reaction Mo(CO)2(PH3)(g) + e⁻ → Mo(CO)2⁻(g) + PH3⁺(g) + e⁻ | CCSD(T)//ωB97X-D3(BJ) (remark: not checked against measurements; some of this molecule's thresholds have a large triples correction) | thermodynamic threshold energy at 0 K: 10.33 eV
ion-pair production in the gas phase (e + RuOCl4 → RuCl4⁺ + O⁻ + e) | CCSD(T)//ωB97X-D3(BJ) (remark: not checked against measurements; some of this molecule's thresholds have a large triples correction) | thermodynamic threshold energy at 0 K: 11.71 eV
the gas-phase dissociative ionization e⁻ + c-C5F8 → C5F7⁺ (SMILES F[C]1C(F)=C(F)C(F)(F)C1(F)F) + F + 2 e⁻, parent molecule: octafluorocyclopentene | ωB97M-V//ωB97X-D3(BJ) | thermodynamic threshold energy at 0 K: 13.13 eV
gas-phase dissociative ionization e⁻ + Ge(OMe)2 → Ge(OMe) + OCH3⁺ (rearranged) + 2 e⁻ | B2GP-PLYP-D3(BJ)//ωB97X-D3(BJ) (remark: not checked against measurements) | thermodynamic threshold energy at 0 K: 11.18 eV
gas-phase dissociative ionization e⁻ + HfCp(OMe)3 → Hf(OMe)3⁺ + Cp + 2 e⁻ | ωB97M-V//ωB97X-D3(BJ) (remark: not checked against measurements) | thermodynamic threshold energy at 0 K: 10.16 eV
the gas-phase dissociative electron attachment e⁻ + OsOF → OsO + F⁻ | B2GP-PLYP-D3(BJ)//ωB97X-D3(BJ) (remark: not checked against measurements; a ground state's spin is unsure; lacks the spin-orbit correction) | thermodynamic threshold energy at 0 K: 2.30 eV
gas-phase dissociative electron attachment e⁻ + PH2Et → PH2⁻ + C2H5 | B2GP-PLYP-D3(BJ)//ωB97X-D3(BJ) (remark: not checked against measurements) | thermodynamic threshold energy at 0 K: 1.74 eV
capture of a free electron by vapor-phase W(CO)2(N2) with dissociation to W(CO)(N2)⁻ + CO | ωB97M-V//ωB97X-D3(BJ) (remark: not checked against measurements; spin-contaminated) | thermodynamic threshold energy at 0 K: 0.99 eV
the gas-phase ion-pair formation e⁻ + MoOBr3 → MoOBr2⁺ + Br⁻ + e⁻ | B2GP-PLYP-D3(BJ)//ωB97X-D3(BJ) (remark: not checked against measurements) | thermodynamic threshold energy at 0 K: 8.46 eV
the gas-phase dissociative electron attachment e⁻ + InClBr2 → InClBr⁻ + Br | B2GP-PLYP-D3(BJ)//ωB97X-D3(BJ) (remark: not checked against measurements) | thermodynamic threshold energy at 0 K: -0.20 eV
the gas-phase ion-pair formation e⁻ + Cu(OMe)2 → Cu(OMe)⁻ + OCH3⁺ (rearranged) + e⁻ | r²SCAN-D4//ωB97X-D3(BJ) (remark: not checked against measurements; the double hybrid and the other functionals disagree) | thermodynamic threshold energy at 0 K: 9.22 eV
OH⁻ + GaF2 fragmentation channel in DEA to gaseous GaF2(OH) | PBE0-D3(BJ)//ωB97X-D3(BJ) (remark: not checked against measurements) | thermodynamic threshold energy at 0 K: 2.48 eV
gas-phase reaction e + GaF → F⁺ + Ga + 2e | ωB97M-V//ωB97X-D3(BJ) (remark: not checked against measurements) | thermodynamic threshold energy at 0 K: 23.39 eV
capture of a free electron by vapor-phase Co(SiCl3)(CO)2 with dissociation to Co(CO)2⁻ + SiCl3 | r²SCAN-D4//ωB97X-D3(BJ) (remark: not checked against measurements; a ground state's spin is unsure) | thermodynamic threshold energy at 0 K: 1.03 eV
dissociative electron ionisation of an isolated WO2Br2 molecule giving neutral WOBr2, O⁺ and 2 outgoing electrons | PBE0-D3(BJ)//ωB97X-D3(BJ) (remark: not checked against measurements; a ground state's spin is unsure) | thermodynamic threshold energy at 0 K: 20.70 eV
gas-phase dissociative electron attachment e⁻ + Hf(NMe2)(OEt) → Hf(NMe2) + OEt⁻ | ωB97M-V//ωB97X-D3(BJ) (remark: not checked against measurements) | thermodynamic threshold energy at 0 K: 3.53 eV
reaction As(O)H(g) + e⁻ → AsO⁺(g) + H(g) + 2e⁻ | r²SCAN-D4//ωB97X-D3(BJ) (remark: not checked against measurements) | thermodynamic threshold energy at 0 K: 10.94 eV
dissociative electron attachment to gas-phase CrO2Br yielding Br⁻ and CrO2 | CCSD(T)//ωB97X-D3(BJ) (remark: not checked against measurements; some of this molecule's thresholds have a large triples correction; spin-contaminated) | thermodynamic threshold energy at 0 K: -0.19 eV
ion-pair production in the gas phase (e + O2CH → HCO⁺ + O⁻ + e), parent molecule: the neutral radical of the formato ligand | B2GP-PLYP-D3(BJ)//ωB97X-D3(BJ) (remark: not checked against measurements) | thermodynamic threshold energy at 0 K: 10.85 eV
gas-phase dissociative electron attachment e⁻ + In(O)Me → InMe⁻ + O | B2GP-PLYP-D3(BJ)//ωB97X-D3(BJ) (remark: not checked against measurements) | thermodynamic threshold energy at 0 K: 3.34 eV
EI fragmentation of gaseous Mg(OAc) to Mg⁺ (Mg(OAc) + e⁻ → Mg⁺ + OAc + 2e⁻) | CCSD(T)//ωB97X-D3(BJ) (remark: not checked against measurements) | thermodynamic threshold energy at 0 K: 11.33 eV
gas-phase dissociative electron attachment e⁻ + nBuNH2 → nPr + CH2NH2⁻, parent molecule: butylamine | r²SCAN-D4//ωB97X-D3(BJ) (remark: not checked against measurements) | thermodynamic threshold energy at 0 K: 3.78 eV
gas-phase dissociative electron attachment e⁻ + HfCp2H → HfCp2⁻ + H | ωB97M-V//ωB97X-D3(BJ) (remark: not checked against measurements) | thermodynamic threshold energy at 0 K: 3.36 eV
gas-phase dissociative ionization e⁻ + IrMeCl3 → IrMeCl2⁺ + Cl + 2 e⁻ | PBE0-D3(BJ)//ωB97X-D3(BJ) (remark: not checked against measurements; a ground state's spin is unsure) | thermodynamic threshold energy at 0 K: 11.63 eV